1. Zn₄MoTi₅ (P4/mmm, no. 123), neutral vacant Ti site (Va(Ti)) (site 3 of 3), 40-atom supercell, referenced to the pure elements: HSE (remark: doubtful: it includes the strain energy of another functional's geometry) E_form 3.6 eV
2. In₃Pd₄Mg₂ (P3̄m1, no. 164), neutral vacant In site (Va(In)) (14-fold site), 36-atom supercell, referenced to the pure elements: r2SCAN-L (remark: doubtful: it includes the strain energy of another functional's geometry) E_form 0.3 eV
3. BiScTe₃, neutral vacant Sc site (Va(Sc)) in a sheet, 35-atom supercell, referenced to the pure elements: r²SCAN E_form 5.6 eV
4. Ga₂Sc₆O (Fm3̄m, no. 225), neutral antisite Ga on the Sc sublattice (Ga(Sc)), 36-atom supercell, referenced to the pure elements: GGA-PBEsol E_form 0.5 eV
5. Ni₃GeSi₂ (P2₁/m, no. 11), neutral vacant Ge site (Va(Ge)), 24-atom supercell, referenced to the pure elements: LDA (remark: doubtful: it includes the strain energy of another functional's geometry) E_form 1.5 eV
6. CuRu₄Ta₃ (Pmmm, no. 47), neutral vacant Ru site (Va(Ru)) (next to 2 Cu, 6 Ru and 6 Ta), 32-atom supercell, referenced to the pure elements: BEEF-vdW (remark: doubtful: it includes the strain energy of another functional's geometry) E_form 2.1 eV
7. Sc₂TeSe (R3̄m, no. 166), neutral vacant Te site (Va(Te)), 28-atom supercell, referenced to the pure elements: PET-MAD-S 1.6 (machine-learned potential) E_form 3.5 eV
8. SnMg₄SiO₈ (C2/m, no. 12), neutral antisite Sn on the Mg sublattice (Sn(Mg)) (4-fold site), 28-atom supercell, referenced to the pure elements: GGA-PBEsol E_form 4.2 eV
9. RhCs₃F₆ (R3̄, no. 148), neutral vacant F site (Va(F)), 30-atom supercell, referenced to the pure elements: GGA-PBEsol E_form 4.3 eV
10. PtIrBaO₆ (P312, no. 149), neutral Ba self-interstitial (Baᵢ), 27-atom supercell, referenced to the pure elements: OFR2 (remark: doubtful: it includes the strain energy of another functional's geometry) E_form -3.7 eV
11. NiAu2Sb6 (P-31m), neutral Sb interstitial, 27-atom cell, from the pure elements: GGA-PBEsol E_form 0.7 eV
12. SnAlS₂ (R3̄m, no. 166), neutral antisite S on the Al sublattice (S(Al)), 28-atom supercell, referenced to the pure elements: GGA-PBEsol E_form 3.8 eV
13. SnSi₅ (Cmc2₁, no. 36), neutral Sn self-interstitial (Snᵢ), supercell of 36 atoms, under tin-rich conditions: OFR2 (remark: doubtful: it includes the strain energy of another functional's geometry) E_form 1.3 eV
14. Nb₆C₅N (P3̄1m, no. 162), neutral vacant C site (Va(C)) (site 1 of 3), 36-atom supercell, referenced to the pure elements: GGA-PBEsol E_form 0.4 eV
15. Zn₅Cd₂S₆Te (R3m, no. 160), neutral vacant Cd site (Va(Cd)) (site 2 of 2), 42-atom supercell, referenced to the pure elements: LDA E_form 2.9 eV
16. In₇As₂Sb₅ (C2/m, no. 12), neutral vacant Sb site (Va(Sb)) (site 2 of 3), 42-atom supercell, referenced to the pure elements: r²SCAN E_form 0.2 eV
17. AlFe₂Ge (P4/mmm, no. 123), neutral antisite Al on the Ge sublattice (Al(Ge)), 32-atom supercell, referenced to the pure elements: PET-OMat-S (machine-learned potential) E_form -0.7 eV
18. In7GaP6Sb2 (Cm), neutral In vacancy (site 2 of 5), 32-atom cell, from the pure elements: HSE (remark: doubtful: it includes the strain energy of another functional's geometry) E_form 3.3 eV
19. GaZn₂Rh₄Hf (P4/mmm, no. 123), neutral antisite Hf on the Rh sublattice (Hf(Rh)), 32-atom supercell, referenced to the pure elements: HSE (remark: doubtful: it includes the strain energy of another functional's geometry) E_form 2.8 eV
20. Al₇AgLa₂ (P4̄m2, no. 115), neutral antisite La on the Al sublattice (La(Al)) (site 2 of 5), 40-atom supercell, referenced to the pure elements: PET-OMAD-S (machine-learned potential) E_form 1.4 eV
21. RuFe2Ga (F-43m), neutral Ru vacancy, 32-atom cell, from the pure elements: GGA-PBEsol E_form 0.8 eV
22. rhombohedral Fe₁₇Y₂, neutral vacant Y site (Va(Y)), supercell of 38 atoms, under yttrium-rich conditions: r²SCAN E_form 5.0 eV
23. VNbW2O10 (P4mm), neutral V-on-W antisite, 28-atom cell, from the pure elements: vdW-DF-cx (remark: doubtful: it includes the strain energy of another functional's geometry) E_form -1.9 eV
24. AlPtLi₂ (F4̄3m, no. 216), neutral antisite Li on the Pt sublattice (Li(Pt)), 64-atom supercell, referenced to the pure elements: r²SCAN (remark: doubtful) E_form 2.7 eV